Computed values

Within PBEsol+Gutzwiller, Ti4MoC4 (I4/m) (bands: pbesol) is found to have a Gutzwiller mass enhancement m*/m of 1.05, an electronic specific heat coefficient per formula unit (Gutzwiller approximation) of 9.4 mJ/(mol K²) and a √⟨m_z²⟩ on the most magnetic site (DFT+Gutzwiller) of 1.70 μB. Within r²SCAN+Gutzwiller, Ti4CoBi2 (I4/mcm) is found to have a Gutzwiller mass enhancement m*/m of 1.12 and a √⟨m_z²⟩ on the most magnetic site (DFT+Gutzwiller) of 1.55 μB. Within PBEsol+Gutzwiller, Sr3Ti2O6 (I4/mmm) (bands: pbesol) is found to have a Gutzwiller mass enhancement m*/m of 1.05, an electronic specific heat coefficient per formula unit (Gutzwiller approximation) of 6.0 mJ/(mol K²) and a √⟨m_z²⟩ on the most magnetic site (DFT+Gutzwiller) of 1.26 μB. V6Mo5Rh (Immm) was studied in PBEsol+Gutzwiller, where its Gutzwiller mass enhancement m*/m equals 1.08, its electronic specific heat coefficient per formula unit (Gutzwiller approximation) equals 17.8 mJ/(mol K²) and its √⟨m_z²⟩ on the most magnetic site (DFT+Gutzwiller) equals 1.74 μB. Within r²SCAN+Gutzwiller, Sr4Mo4O11 (P4/mmm) is found to have a Gutzwiller mass enhancement m*/m of 1.09 and a √⟨m_z²⟩ on the most magnetic site (DFT+Gutzwiller) of 1.686 μB. VW3 (Fm-3m) was studied in r²SCAN+Gutzwiller, where its Gutzwiller mass enhancement m*/m equals 1.03, its electronic specific heat coefficient per formula unit (Gutzwiller approximation) equals 3.9 mJ/(mol K²) and its √⟨m_z²⟩ on the most magnetic site (DFT+Gutzwiller) equals 1.70 μB. Within PBEsol+Gutzwiller, CuZrTiS4 (Imma) is found to have a Gutzwiller mass enhancement m*/m of 1.07, an electronic specific heat coefficient per formula unit (Gutzwiller approximation) of 10.1 mJ/(mol K²) and a √⟨m_z²⟩ on the most magnetic site (DFT+Gutzwiller) of 1.44 μB. Ti3WMo2B4 (Amm2) was studied in r²SCAN+Gutzwiller, where its Gutzwiller mass enhancement m*/m equals 1.04, its electronic specific heat coefficient per formula unit (Gutzwiller approximation) equals 6.0 mJ/(mol K²) and its √⟨m_z²⟩ on the most magnetic site (DFT+Gutzwiller) equals 1.67 μB. Ti3TaIn2C2 (P3m1) was studied in r²SCAN+Gutzwiller, where its Gutzwiller mass enhancement m*/m equals 1.05 and its √⟨m_z²⟩ on the most magnetic site (DFT+Gutzwiller) equals 1.50 μB.